When ordered Ga$_{0.2}$Al$_{0.8}$As$_{0.4}$P$_{0.6}$ (I$\bar{4}$m2, #119) is calculated with r²SCAN (remark: doubtful), the electron effective mass is 0.36 m_0.
When CsLuRuH6 (F-43m) is calculated with r²SCAN, the electron effective mass is 1.37 m_0.
We ran LDA on In4Se3S (Cm) and found that its electron effective mass is 0.07 m_0.
We ran r2SCAN+D3(BJ) on BeMgCd$_{2}$Se$_{4}$ (P$\bar{4}$2m, #111) and found that its electron effective mass is 0.17 m_0.
We ran PBEsol on Cs4Pt2S2TeSe (Cm) (remark: doubtful) and found that its electron effective mass is 0.87 m_0.
We ran r2SCAN+D3(BJ) on Ba2TiOS3 (Immm) and found that its electron effective mass is 1.01 m_0.
We ran r²SCAN on Mn$_{2}$SnO$_{4}$ (Cmmm, #65) and found that its electron effective mass is 0.35 m_0.
We ran r²SCAN on NaLiAg2HfS4 (P-42m) and found that its electron effective mass is 0.49 m_0.